Calculated properties

Formula & Space group & Functional & Remark & CBM effective mass [m_e] \\
\hline
B5N4P & I-4 & LDA & doubtful & 0.36 \\
AuInSTe & Cc & r2SCAN & doubtful & 0.35 \\
orthorhombic ordered Cs$_{0.5}$Na$_{0.5}$S & Imm2, no. 44 & rMS-RPBEl & - & 0.77 \\
monoclinic ordered InSiTe$_{1.5}$S$_{1.5}$ & Cm, no. 8 & BEEF-vdW & - & 0.16 \\
monoclinic In$_3$Al$_3$P$_5$Sb & Cm, no. 8 & PBEsol+D3 & - & 0.16 \\
LaLuCN2O2 & P3m1 & mBEEF & doubtful & 2.69 \\
monoclinic ordered ZnGeP$_{1.5}$Sb$_{0.5}$ & C2, no. 5 & r2SCAN & doubtful & 0.13 \\
BiSbSe3 & Pmn21 & r²SCAN+rVV10 & - & 0.34 \\
cubic cesium sodium scandium hydride Cs$_2$NaScH$_6$ & Fm$\bar{3}$m, no. 225 & r2SCAN & - & 0.97 \\
In3BP3Sb & Amm2 & r2SCAN & - & 0.08 \\
monoclinic ordered Ba$_{0.5}$Sr$_{0.25}$Ca$_{0.25}$O & P2/m, no. 10 & TASK & - & 0.55 \\
Ba2CaZn3O3S3 & R3 & r2SCAN & - & 0.27 \\